Calculated properties

Al4CuRu3 (Pmmm, no. 47), neutral vacant Cu site (Va_Cu), 32-atom cell, from the pure elements by DFT-r2SCAN → formation energy 1.12 eV
Ti2HfSi2 (P4/mbm, no. 127), neutral C in an interstitial position (C_i), 30-atom cell, from the pure elements by r2SCAN+SOC (remark: doubtful: it includes the strain energy of another functional's geometry) → formation energy 0.04 eV
Pd4Ti3 (R-3, no. 148), neutral vacant Pd site (Va_Pd) (14-fold site), 28-atom cell, Ti-rich by DFT-HSE06 (remark: doubtful: it includes the strain energy of another functional's geometry) → formation energy 0.74 eV
WZr3C4 (R-3m, no. 166), neutral vacant W site (Va_W), 32-atom cell, from the pure elements by DFT-r2SCAN → formation energy 4.43 eV
V6GeSb (Pm-3), neutral N interstitial, 32-atom cell, from the pure elements by DFT-HSE06 (remark: doubtful: it includes the strain energy of another functional's geometry) → formation energy -0.28 eV
Sn2AgLa5 (I4/mmm, no. 139), neutral La antisite on the Sn site (La_Sn), 32-atom cell, from the pure elements by DFT-r2SCAN → formation energy 2.63 eV
Pt5Se8Te2 (P-3m1, no. 164), neutral vacant Se site (Va_Se) (site 4 of 4), 45-atom cell, from the pure elements by rVV10 → formation energy 1.73 eV
BaCaSbBr (R-3m), neutral Ca vacancy, 32-atom cell, from the pure elements by SevenNet-0 (machine-learned potential) → formation energy 2.37 eV
Ga2Ag3Ca (P6/mmm, no. 191), neutral Ga antisite on the Ag site (Ga_Ag), 36-atom cell, from the pure elements by PET-MAD-S 1.6 (machine-learned potential) → formation energy 0.01 eV
Al2CuMo (Cmmm, no. 65), neutral Al antisite on the Mo site (Al_Mo), 32-atom cell, from the pure elements by DFT-HSE06 (remark: doubtful: it includes the strain energy of another functional's geometry) → formation energy 0.31 eV
Ga8AgMg2 (P4/mmm, no. 123), neutral Ga antisite on the Mg site (Ga_Mg), 33-atom cell, from the pure elements by DFT-PBEsol → formation energy 0.52 eV
SiGe (P3m1, no. 156), neutral vacant Si site (Va_Si), 36-atom cell, Si-rich by DFT-r2SCAN → formation energy 3.03 eV
Al2Ga2In3As7 (P1, no. 1), neutral As antisite on the Al site (As_Al) (site 1 of 2), 28-atom cell, from the pure elements by DFT-r2SCAN → formation energy 2.63 eV
AuScBaS3 (Cmcm, no. 63), neutral Au antisite on the S site (Au_S) (3-fold site), 36-atom cell, from the pure elements by PET-OMAD-S+D3(BJ) (machine-learned potential) → formation energy 2.96 eV
Pd9AgSn2 (P4/mmm), neutral Sn vacancy, 24-atom cell, from the pure elements by DFT-r2SCAN → formation energy 3.32 eV
ZnHgCdTe3 (P3m1, no. 156), neutral vacant Te site (Va_Te) (site 6 of 6), 36-atom cell, from the pure elements by vdW-DF-cx (remark: doubtful: it includes the strain energy of another functional's geometry) → formation energy 2.19 eV
Ta2HfSi2 (P4/mbm, no. 127), neutral Si antisite on the Hf site (Si_Hf), 40-atom cell, from the pure elements by TM (remark: doubtful: it includes the strain energy of another functional's geometry) → formation energy 2.92 eV
In2BiSbTe6, neutral In antisite on the Te site (In_Te) (site 4 of 6) in a sheet, 20-atom cell, from the pure elements by DFT-HSE06 (remark: doubtful: it includes the strain energy of another functional's geometry) → formation energy 1.71 eV
NiPtCo2Fe4 (P4/mmm, no. 123), neutral Fe antisite on the Co site (Fe_Co), 32-atom cell, from the pure elements by DFT-PBEsol → formation energy 0.17 eV
IrAg2Zn5 (C2/m), neutral Ag-on-Ir antisite, 32-atom cell, from the pure elements by DFT-r2SCAN → formation energy 1.02 eV
GeSi7C7Sn (Cm, no. 8), neutral Ge antisite on the Si site (Ge_Si) (site 5 of 7), 48-atom cell, from the pure elements by DFT (LDA) (remark: doubtful: it includes the strain energy of another functional's geometry) → formation energy 1.02 eV
Zn3Al2O6 (R3m), neutral Al interstitial, 44-atom cell, from the pure elements by DFT-r2SCAN → formation energy 4.25 eV
Zn6Ca2Si3 (P31m, no. 157), neutral Si antisite on the Zn site (Si_Zn) (4-fold site), 33-atom cell, from the pure elements by PET-OMAD-S (machine-learned potential) → formation energy 0.33 eV
Zn3AuHf4 (Pmm2, no. 25), neutral interstitial Au (Au_i), 32-atom cell, from the pure elements by DFT-r2SCAN (remark: doubtful: a label or description may not fit the structure that was computed) → formation energy 0.81 eV
Cu2AuPt9 (P4/mmm, no. 123), neutral vacant Pt site (Va_Pt) (site 2 of 4), 48-atom cell, from the pure elements by DFT-HSE06 (remark: doubtful: it includes the strain energy of another functional's geometry) → formation energy 1.72 eV
Ge8SSe3Te4 (Pm, no. 6), neutral vacant Te site (Va_Te) (site 1 of 4), 32-atom cell, from the pure elements by DFT-HSE06 (remark: doubtful: it includes the strain energy of another functional's geometry) → formation energy 1.67 eV
SnPt3S3Se5 (Pm), neutral Pt vacancy (next to 1 S and 5 Se), 24-atom cell, from the pure elements by rVV10 → formation energy 3.04 eV
TiHf3C2N2 (P4/mmm, no. 123), neutral vacant C site (Va_C) (next to 6 Hf), 32-atom cell, from the pure elements by TM (remark: doubtful: it includes the strain energy of another functional's geometry) → formation energy 2.03 eV
Zr3Hf2C2N3 (Cm, no. 8), neutral Zr antisite on the Hf site (Zr_Hf) (next to 6 N), 30-atom cell, from the pure elements by DFT-r2SCAN → formation energy -0.10 eV
GaAu2PdSc4 (R-3m, no. 166), neutral Pd antisite on the Au site (Pd_Au), 32-atom cell, from the pure elements by MACE-MPA-0 (machine-learned potential) → formation energy -0.17 eV
Ti2In2N (R-3m), neutral O interstitial, 35-atom cell, from the pure elements by DFT (LDA) (remark: doubtful: it includes the strain energy of another functional's geometry) → formation energy -3.40 eV
Ga7P3AsSb3 (Cm, no. 8), neutral vacant Ga site (Va_Ga) (site 7 of 7), 42-atom cell, from the pure elements by N12 (remark: doubtful: it includes the strain energy of another functional's geometry) → formation energy 2.28 eV